First-principles data

formula & symmetry & system & functional & remark & result \\
\hline
copper (110) surface, bare before adsorption, with 22.3 × 10¹⁴ F atoms/cm² adsorbed & - & in-plane supercell area: 0.72 nm2 & r2SCAN+rVV10 & a rebuilt layer, which a real surface needn't reach; this method missed its lab check on level shifts & vacuum level relative to the Fermi level 6.46 eV; ΔΦ relative to the unmodified surface 1.91 eV \\
hexagonal La2O3 & P-3m1 & vacancy of La next to a vacancy of O, charge -2, spin 1/2, on the O site with 4 La at a mean 2.39 Å, about Cs symmetry, nucleus: La with 7 O at 2.36 to 2.75 Å, 5.51 Å from the atom with the most spin & r2SCAN on HSE06 geometries & - & site spin magnetisation (Voronoi-cell integration) 0.001 electrons \\
monoclinic ZrO2 & P21/c & interstitial N, charge -1, at a 3-fold site of O, C1 symmetry, local vibrational mode: the only one, mainly a stretch of O-N & PBEsol at r2SCAN's lattice & its lab check passed, but had no case like this; the structure may be metastable in r2SCAN & mode frequency (harmonic) 902 cm⁻¹ \\
decomposition of surface-bound Nb(CH$_{2}$)(CH$_{3}$)$_{2}$Cl$_{2}$ to surface-bound Nb(CH$_{3}$)$_{2}$Cl$_{2}$ and CH$_{2}$ on silicon-terminated NbSi$_{2}$(10$\bar{1}$2) & - & - & harmonic transition-state theory on rev-vdW-DF2 & this method missed its lab check on barriers; a bond is so stretched that an adsorbate may be little more than its pieces; the barrier may be far too high, as the path may not begin at the reactant's lowest pose & log10 of the forward rate constant in s⁻¹ at 200 °C -0.4; log10 of the forward rate constant in s⁻¹ at 300 °C 2.0; log10 of the forward rate constant in s⁻¹ at 400 °C 3.6 \\
a-InGaZnO$_{4}$ (low density, 4.75 g/cc) & - & Zn atom (bonded to 5 O; to 4 O without the defect; 2.38 Å from the defect) at an O vacancy holding two H (charge +2; as one H on metal and a hydroxyl; the missing O was bonded to 2 In, 1 Ga and 1 Zn; nearest metals Zn at 2.0 Å, Ga at 2.1 Å, In at 2.6 Å, In at 2.7 Å and Ga at 3.3 Å) & r²SCAN & not checked against measurements; a learned potential made the glass; without the cell's charged background, about 0.2 eV higher per unit of positive charge; with the core hole its sign may differ & initial-state ΔBE(Zn 1s) vs. the Zn mean in the defect-free film 0.02 eV; Zn 1s binding energy shift without final-state effects, relative to the same atom in the absence of the defect -0.04 eV \\
4H-SiC & P63mc & Sr on C's site, on the 2a site with 4 Si neighbours at a mean 1.89 Å, in the growth that favours it most, with chemical potentials relative to the elements of -0.88 eV for Sr and -0.41 eV for C & r2SCAN with HSE06 band edges & a lower state may be missing; not converged with the cell's size; not checked against measurements & energy of formation for net charge +2 with the electron chemical potential at the VBM 8.16 eV; energy of formation for net charge +1 with the electron chemical potential at the VBM 10.18 eV \\
amorphous Ga2O3 & - & Ga atom (bonded to 5 O; 3.37 Å from the defect) at an O vacancy holding one H (charge +1; as H on metal; the missing O was bonded to 3 Ga; nearest metals Ga at 1.7 Å, Ga at 2.5 Å, Ga at 2.6 Å, Ga at 3.6 Å and Ga at 3.6 Å) & LAK on r2SCAN geometries & such values missed their lab check; a learned potential made the glass; includes a lasting rearrangement of the glass & ⁷¹Ga quadrupolar coupling constant C_Q -11.5 MHz \\
cubic indium oxide & - & ($\mathrm{C_{O}}$–$\mathrm{Al_{In}}$) defect complex, most favourable atomic arrangement for each defect charge & HSE06 & it may have changed its form; not checked against measurements & defect level E(+4/+2) − E$_{v}$, hydrostatic strain with ΔV/V₀ = +1.5% 2.294 eV \\
C & Fd-3m & Si on C's site, neutral, 1e20 defects/cm³ & PBEsol (partly with r2SCAN force constants) + T-matrix and Boltzmann transport & the same calculation in r2SCAN missed its lab check & mean phonon-defect scattering rate τ⁻¹ at 4 THz from the force-constant perturbation V$_{K}$ alone 0.078 ns⁻¹; mean phonon-defect scattering rate τ⁻¹ at 6 THz from the force-constant perturbation V$_{K}$ alone 0.41 ns⁻¹; mean phonon-defect scattering rate τ⁻¹ at 8 THz from the force-constant perturbation V$_{K}$ alone 1.4 ns⁻¹; mean phonon-defect scattering rate τ⁻¹ at 12 THz from the force-constant perturbation V$_{K}$ alone 9.4 ns⁻¹; mean phonon-defect scattering rate τ⁻¹ at 16 THz from the force-constant perturbation V$_{K}$ alone 76 ns⁻¹; mean phonon-defect scattering rate τ⁻¹ at 24 THz from the force-constant perturbation V$_{K}$ alone 59 ns⁻¹ \\
gas-phase reaction Si(CH3)3(N(CH3)2) + Si(OH)(OSiH3)3 → Si(OH)(CH3)3 + Si(OSiH3)3(N(CH3)2) & - & second reactant: a molecular model of a lone silanol; surface modeled: silica & ωB97X-D3(BJ) & - & r_Si–O (new bond in product 1) 1.66 Å; first-product Mayer bond order for the newly created Si–O bond 1.19; Si Hirshfeld charge (first product) 0.44 e; length of the new silicon–nitrogen bond in the second reaction product 1.69 Å; Mayer bond order of the new Si-N bond in the second product 1.21; Hirshfeld (stockholder) charge on the reaction-centre Si of the second product 0.57 e \\
inward diffusion of O at the Al-terminated θ-CuAl2(001) surface & - & the most weakly bound atom of an adsorbed layer of 9.6 O atoms/nm² (7 per cell), with the others left on the surface, from its most stable site on the surface to that up to 2.15 Å deep & rev-vdW-DF2 + harmonic transition-state theory & not checked against measurements; the layer reconstructs the surface, and other reconstructions may be lower; a whole plane shifted sideways, so it may depend on the slab's size & rate constant at 200 °C expressed as log₁₀(k/s⁻¹) 4.5; rate constant at 300 °C expressed as log₁₀(k/s⁻¹) 6.0; rate constant at 400 °C expressed as log₁₀(k/s⁻¹) 7.0 \\
Ta(CH3O)5 adsorbed on Al-terminated Al3Ta(110) precovered with 17.2 Al per nm² & - & 1.86 nm² cell & optB88-vdW//rev-vdW-DF2 & the same calculation in rev-vdW-DF2 missed its lab check on clean surfaces & chemisorption or physisorption energy (negative if bound) -2.33 eV \\
B-substituted wurtzite AlN (8.33% cation-site substitution) & - & (0001) thin film, -2% epitaxial strain, one Al$_{44}$B$_{4}$N$_{48}$ SQS supercell, lowest unconstrained path found for ferroelectric switching of 48 f.u. & HSE06 on r2SCAN+rVV10 geometries & - & calculated bandgap energy (at the transition state) 5.46 eV \\
Co(0001) (clean surface) & - & bis(cyclopentadienyl)cobalt adsorbed on a full inhibitor layer of bis(dimethylamino)dimethylsilane (bound by SiMe2(NMe2)2 → SiC6H17N2* + ½ H2; 0.7 per nm²), 1.47 nm² periodic slab model & transition-state theory on optB88-vdW//r2SCAN+rVV10 & not checked against measurements; with estimated vibrations & Arrhenius activation energy of molecular desorption at 250 °C 1.07 eV; 150 °C rate constant for desorption as the intact molecule, as log10(k/s⁻¹) 3.7; 250 °C rate constant for desorption as the intact molecule, as log10(k/s⁻¹) 6.1; 350 °C rate constant for desorption as the intact molecule, as log10(k/s⁻¹) 7.8 \\
one Mo atom on free-standing monolayer 1H-MoS2 with Re in place of one Mo & - & at the transition state for crossing the sheet & r2SCAN+rVV10 & - & shortest Mo-Re distance 2.48 Å; energy penalty for distorting the sheet 7.57 eV \\
reaction Al(Me-amd)(CH3)* → Al(Me-amd)* + CH3* on Al-terminated RuAl(100) & - & Me-amd: N,N'-dimethylacetamidinate & rev-vdW-DF2 & - & r(Al···C) of the scissile bond in the transition structure 3.54 Å; ν$_{imag}$ of the transition state (magnitude, slab frozen) 183 cm⁻¹; net adsorbate charge at the transition state from Bader analysis -1.20 e; ZPE difference between transition state and initial state -0.03 eV \\
gas-phase DEA reaction WBr$_{2}$ + e⁻ → WBr + Br⁻ & - & - & CCSD(T)//ωB97X-D3(BJ) & not checked against measurements & reaction threshold energy from thermochemistry at 0 K 0.60 eV \\
Au (gold) & Fm-3m, no. 225 & $\mathrm{Ru_{Au}}$ & RPBE & the same calculation in PBEsol missed its lab check & triply degenerate eigenvalue of the elastic dipole tensor (> 0 for dilatation of the crystal) -3.4 eV \\
TiAl (titanium aluminide) & P4/mmm, no. 123 & free-standing [110] nanowire (d = 0.76 nm), indices of the four-atom cell, 8 atoms per repeat, as Al4Ti4 & r²SCAN & magnetic here, unlike the bulk, perhaps spuriously & average relaxation-induced bond strain with respect to the ideal as-cut geometry -1.9 %; largest center-to-center distance between atoms across the nanowire 6.0 Å \\
β-Si$_{3}$N$_{4}$(0001) with 6.0 NH$_{2}$/nm² and 6.0 NH/nm² & - & band of the rock of NH2 bonded to Si (3 modes per cell) at the reacting site after the step N-H* + Hf(MeCp)2Me(OMe) → N-Hf(MeCp)2(OMe)* + CH4, slab model with a cell area of 1.5 nm² & r2SCAN+rVV10 & such values missed their lab check in r2SCAN+rVV10; the product may have lower forms & harmonic wave number of the lowest-energy mode in the band 893 cm⁻¹; upper end of the band's harmonic frequency range 914 cm⁻¹; harmonic vibrational frequency for an electric field normal to the surface 893 cm⁻¹; harmonic wavenumber for an electric field parallel to the surface 899 cm⁻¹ \\
the reaction CH2CF2* → CHCF2* + H* on Ir(111) & - & - & rev-vdW-DF2 & not checked against measurements & reaction energy with each species adsorbed separately -0.15 eV \\
the gas-phase reaction Co(acac)3 + H2O → Co(OH)(acac)2 + Hacac & - & acac: acetylacetonato & transition-state theory on PBE0-D3(BJ)//ωB97M-V & not checked against measurements; the products need a change of spin; the barrier from the reactants' complex may be much higher & log10 k$_{eff}$ (s⁻¹) per molecule at 100 Pa co-reactant pressure and 200 °C -9.7; log10 k$_{eff}$ (s⁻¹) per molecule at 100 Pa co-reactant pressure and 300 °C -7.5; log10 k$_{eff}$ (s⁻¹) per molecule at 100 Pa co-reactant pressure and 400 °C -5.9 \\
gaseous SbO2Cl & - & name: chlorodioxoantimony & ωB97X-D3(BJ) & - & zero-point energy 0.171 eV \\
gas-phase dissociation Ru(EtCp)⁻ → Ru⁻ + EtCp & - & - & ωB97M-V//ωB97X-D3(BJ) & not checked against measurements; a ground state's spin is unsure; an atom's spin-orbit lowering may be too small & reaction energy for dissociation at 0 K 2.71 eV \\